Computed values

Within r²SCAN, La4AuSn (P21/m) is found to have a formation enthalpy of -0.64 eV atom⁻¹.
SrMgPt2Ga2 (P-3m1) was studied in r²SCAN, where its formation enthalpy equals -0.89 eV atom⁻¹.